First-principles data

Crystal & Symmetry & Case & Functional & Remark & Result & observed \\
\hline
MgGa2SnN4 & No. 121 & - & r2SCAN+rVV10 & - & shear modulus μ 83 GPa; Young's modulus E 214 GPa & - \\
CdAl4Sb4S & No. 160 & - & r2SCAN+rVV10 & - & bulk modulus 57 GPa & - \\
Li2In5 & P4/mbm & (001) surface & DFT-r2SCAN & - & electron work function 3.41 eV & - \\
K2BaCdP2 & No. 26 & (010) facet & r2SCAN+rVV10 & - & surface energy γ 0.35 J m-2 & - \\
La3Nb2N6 & No. 139 & - & optB86b-vdW & - & formation energy per atom -1.53 eV per atom & - \\
ErSiO & No. 166 & - & DFT-HSE06 & without spin-orbit coupling & Nv*K* (electrons, HSE06) 5.4; effective mass m* of electrons along the axis of smallest mass from the HSE06 hybrid functional 0.77 m₀; effective mass m* of electrons along the axis of largest mass from the HSE06 hybrid functional 1.78 m₀; smallest HSE06 direct gap between the first and second conduction bands near the band edge 0.57 eV; assured electron complexity factor (HSE06) 4.7; assured electron DOS mass mde calculated with the HSE06 hybrid functional 1.58 m₀ & - \\
Sc4TiN5 & No. 87 & (001) facet & DFT-PBEsol & - & electron work function 2.77 eV & - \\
ordered Mg0.8Zn0.2Se & No. 36 & - & HSEsol & without LO-TO splitting & highest-frequency Γ mode without LO–TO splitting 343 cm⁻¹ & - \\
chalcopyrite CdSnP2 & - & - & Boltzmann equation in the hybrid HSE06 & - & off-diagonal fraction κOD/κL at 300 K from phonon Boltzmann transport at the HSE06 level 0.64 %; anisotropy factor κ_lat(max)/κ_lat(min) at T = 300 K from the BTE with the HSE06 hybrid functional 1.05; HSE06-BTE phonon thermal conductivity at 300 K, minimised over all directions 19.39 W/m-K; phonon ⟨Γ/ω⟩ at 300 K (HSE06, BTE) 0.46 %; κl,avg (HSE06, T = 300 K) 19.7 W/m-K & thermal conductivity 14 W/(m K) (chalcopyrite, 300 K) \\
TlIn5S6 & No. 11 & - & DFT-r2SCAN & - & crystallographic density Dx 5.23 g/cc; signed distance to the hull of all other phases (positive above) -6 meV per atom; atomization energy per atom 3.36 eV per atom & - \\
Y4As3 & No. 220 & - & r2SCAN+D4 & - & shear modulus μ 38 GPa; Young's modulus E 97 GPa & - \\
Bi12RuO20 & No. 197 & - & DFT-HSE06 & - & formation energy per atom -1.07 eV per atom & - \\
Sc2SnSb & Cmcm & - & DFT-r2SCAN & - & cell volume per atom 24.7 Å3/atom & - \\
TbFeO3 & No. 62 & - & Meep, on r2SCAN+U with the gap of HSE06 & - & wire grid polarizer contrast ratio at 365 nm 0.3 dB; wire-grid polarizer transmittance at 365 nm 96 % & - \\
CaLaAl3O7 & No. 4 & - & Boltzmann equation in the hybrid HSE06 & - & off-diagonal fraction κOD/κL at 300 K from phonon Boltzmann transport at the HSE06 level 39.03 %; anisotropy factor κ_lat(max)/κ_lat(min) at T = 300 K from the BTE with the HSE06 hybrid functional 1.27; HSE06-BTE phonon thermal conductivity at 300 K, minimised over all directions 1.56 W/m-K; phonon ⟨Γ/ω⟩ at 300 K (HSE06, BTE) 4.88 %; κl,avg (HSE06, T = 300 K) 1.82 W/m-K & - \\
In3SbSe2 & No. 139 & - & r2SCAN+rVV10 & - & magnetization M 0.00 μ_B/atom & - \\
BaYAgTe3 & No. 63 & - & r2SCAN+rVV10 & - & calculated E_gap 1.01 eV & - \\
kotulskite (PdTe) & P63/mmc & wavelength: 800, thickness: 10 & DFT-PBEsol & - & smallest eigenvalue of the plasma frequency tensor 5.40 eV; plasma frequency anisotropy ωp,mid/ωp,max along the principal axes 0.78; reflectivity at 800 nm 75 %; LSPR quality factor −ε′/ε″ (λ = 800 nm) 0.99; L* 90; CIE a* -7 & - \\
GePN3 & No. 9 & - & DFT-HSE06 & - & formation energy per atom -0.21 eV per atom & - \\
wurtzite BeSe & P63mc & - & PBEsol, with HSE06's band energies & - & hole mobility weighted by the density-of-states effective mass to the power 3/2 130 cm²/Vs; in-plane hole mobility (ab plane of a tetragonal, trigonal or hexagonal crystal) 390 cm²/Vs & - \\
Ce3Te4 & No. 220 & - & DFT-r2SCAN & the magnetic order is undecided & magnetization M 0.57 μ_B/atom & - \\
Sr2AuSb & No. 225 & - & AMSET without the carriers' screening of phonons (r2SCAN's bands fitted to HSE06's, with spin-orbit coupling) & - & AMSET-predicted Seebeck coefficient α at nh = 10¹⁹ cm⁻³ and T = 600 K 351 uV/K; polar optical phonon scattering rate of holes in the pure crystal at 600 K 48.4 per ps; fraction of hole scattering due to polar phonons in the pure crystal at 600 K 90 %; AMSET-predicted p-type electrical conductivity at a carrier density of 10¹⁹ cm⁻³ and T = 600 K 243 S/cm & - \\
Li2PtIn & No. 216 & wavelength: 532, thickness: 10 & PBEsol, from the optical spectrum & - & intraband plasma energy ħω_p 7.10 eV & - \\
Ag2TeI4 & No. 12 & - & DFT-HSE06 & - & calculated E_gap 1.40 eV & - \\
TiMnSn4 & No. 180 & - & DFT-r2SCAN & - & site magnetic moment (max.) 3.66 μ_B; magnetization 0.27 T; unsigned degree of spin polarisation at EF 12 %; energy of the lowest non-ferromagnetic order relative to the ferromagnetic state 46 meV per magnetic atom & - \\
Ti4AgCdC2 & No. 187 & - & r2SCAN, with independent particles & - & 193 nm k value of the film 2.31; optical constant n of the film at a wavelength of 193 nm 1.58 & - \\
CrB-type ScSi & - & wavelength: 250, thickness: 10 & DFT-PBEsol & - & smallest eigenvalue of the plasma frequency tensor 2.37 eV; plasma frequency anisotropy ωp,mid/ωp,max along the principal axes 0.51; reflectivity at 250 nm 46 %; LSPR quality factor −ε′/ε″ (λ = 250 nm) 0.00; L* 73; CIE a* -2 & - \\
CuZn2AlS4 & No. 121 & - & r2SCANh & - & static relative permittivity 7.9 & - \\
L12 Fe3Ge & - & double counting: fixed, bands: r2scan, kelvin: 600, wavelength: 5000 & r2SCAN+DMFT at 600 K with a fixed double counting, paramagnetic, from the conductivity under 0.5 eV & - & plasma energy from the DMFT conductivity integrated up to 0.5 eV 4.31 eV & - \\
Sr3Ga2N4 & No. 52 & - & DFT-r2SCAN & - & shear modulus μ 44 GPa; Young's modulus E 114 GPa & - \\
CaNi2(O2)(PO4)2 & No. 70 & - & r2SCAN+U & - & cell volume per atom 10.9 Å3/atom & - \\
Pr2CuFeO6 & No. 14 & - & r2SCAN+U & - & shear modulus μ 79 GPa; Young's modulus E 206 GPa & - \\